compound; symmetry; case; functional; result
Ga1 Rh7; Fm3̄m; uniaxial strain ∥ [001]: +2.4%; LDA; DOS near E_F (about ±0.2 eV) 1.100 states/eV per atom
L12 TiAl₃; Pm3̄m; (001) plane strained biaxially by -0.5%; LAK; "DOS near E_F (about ±0.2 eV) 0.539 states/eV per atom; average v_F 5.512 10⁵ m/s; strain energy 2.182 meV per atom; half-trace of the in-plane stress tensor (compression negative) -1.372 GPa"
Al1 Hf1 In1 Zr1; P4mm; -; MS2; "DOS near E_F (about ±0.2 eV) 0.696 states/eV per atom; average v_F 4.054 10⁵ m/s"
Ga1 Ni2 Pd1; P4/mmm; +1.6% biaxial (110) strain at constant perpendicular cell length; HSEsol; "DOS near E_F (about ±0.2 eV) 0.247 states/eV per atom; electron spin polarization in an energy window around E_F -1.13 %; largest atomic spin magnetic moment 0.752 μ_B; strain energy 7.266 meV per atom; half-trace of the in-plane stress tensor (compression negative) 6.040 GPa"
ZrIrAl; P63/mmc; -; GGA-PBEsol; "DOS near E_F (about ±0.2 eV) 0.441 states/eV per atom; intraband plasma frequency ω_p (isotropic average) 5.263 eV; ω_p (basal plane) 4.771 eV; c-axis Drude plasma frequency 6.129 eV; (ρλ)_avg over directions 12.01 10⁻¹⁶ Ω m²; in-plane ρλ product 13.13 10⁻¹⁶ Ω m²"
N4 Nb3 Zr3; R32; -; r²SCAN; DOS near E_F (about ±0.2 eV) 0.491 states/eV per atom
Ga3AlN2P2; P3m1; -; LDA; DOS near E_F (about ±0.2 eV) 0.092 states/eV per atom
Ca1 Ge2 Pt1 Zn1; I4̄m2; -; r²SCAN; "DOS near E_F (about ±0.2 eV) 0.311 states/eV per atom; intraband plasma frequency ω_p (isotropic average) 4.944 eV; ω_p (basal plane) 4.931 eV; c-axis Drude plasma frequency 4.970 eV; (ρλ)_avg over directions 15.85 10⁻¹⁶ Ω m²; in-plane ρλ product 16.37 10⁻¹⁶ Ω m²"
Al2 Co3 Ge1; P4/mmm; -; HSE; "DOS near E_F (about ±0.2 eV) 0.264 states/eV per atom; electron spin polarization in an energy window around E_F 1.95 %; largest atomic spin magnetic moment 0.975 μ_B"
Ni1 Ru3 Sc2; R3̄m; -; GGA-PBEsol; "DOS near E_F (about ±0.2 eV) 0.689 states/eV per atom; G_H 70.04 GPa; Hill Young's modulus E_H 187.8 GPa; elastic tensor component C11 313.2 GPa; elastic tensor component C12 194.2 GPa; elastic tensor component C13 113.2 GPa"
Cu2NiGeS4; I-4; -; r2SCAN+rVV10; DOS near E_F (about ±0.2 eV) 0.744 states/eV per atom
Mg4 Pd1 Sn1; I422; -; LDA; DOS near E_F (about ±0.2 eV) 0.437 states/eV per atom
Co2 P2 Y1; I4/mmm; -2.4% biaxial (100) strain at constant perpendicular cell length; GGA-PBEsol; "DOS near E_F (about ±0.2 eV) 0.493 states/eV per atom; electron spin polarization in an energy window around E_F 2.76 %; largest atomic spin magnetic moment 0.538 μ_B; strain energy 21.08 meV per atom; half-trace of the in-plane stress tensor (compression negative) -11.25 GPa"
Cu1 Ge1 Ti1; P6̄2m; -; r²SCAN; DOS near E_F (about ±0.2 eV) 0.794 states/eV per atom
Ge2 S3 Te1; P3m1; -; HSE; DOS near E_F (about ±0.2 eV) 0.285 states/eV per atom
C1 N1 Ta1 V1; P6̄m2; -; LAK; "DOS near E_F (about ±0.2 eV) 0.543 states/eV per atom; average v_F 4.458 10⁵ m/s"
YPt2Zn; I4/mmm; -; BEEF-vdW; "DOS near E_F (about ±0.2 eV) 0.375 states/eV per atom; average v_F 6.328 10⁵ m/s"
CaRhP; P63/mmc; on the lattice of CaAuP; GGA-PBEsol; "DOS near E_F (about ±0.2 eV) 0.756 states/eV per atom; largest atomic spin magnetic moment 0.000 μ_B"
C4 Hf3 V1; I4/mmm; in the unit cell of Hf₃TaC₄; HSE; DOS near E_F (about ±0.2 eV) 0.253 states/eV per atom
Al1 Ti1 Zr2; P4/mmm; in the unit cell of MgZr₂Ti; TPSS; "DOS near E_F (about ±0.2 eV) 1.227 states/eV per atom; average v_F 2.460 10⁵ m/s"
RuN2; Pnnm; +4.5% uniaxial strain along [001], other dimensions held; HSE12s; "DOS near E_F (about ±0.2 eV) 0.189 states/eV per atom; strain energy 25.91 meV per atom; applied uniaxial stress (σ > 0 for tension) 20.45 GPa"
Cu3Si; Pmm2; -; HSE; "DOS near E_F (about ±0.2 eV) 0.214 states/eV per atom; average v_F 11.00 10⁵ m/s"
Pb1 Sb4 Sn1 Zn2; I4̄; under 6 GPa pressure; optPBE-vdW; DOS near E_F (about ±0.2 eV) 0.077 states/eV per atom
Ni6 Sn1 V1; P4/mmm; -; GGA-PBEsol; "DOS near E_F (about ±0.2 eV) 0.709 states/eV per atom; G_H 95.03 GPa; Hill Young's modulus E_H 247.9 GPa; elastic tensor component C11 308.4 GPa; elastic tensor component C12 163.0 GPa; elastic tensor component C13 166.8 GPa"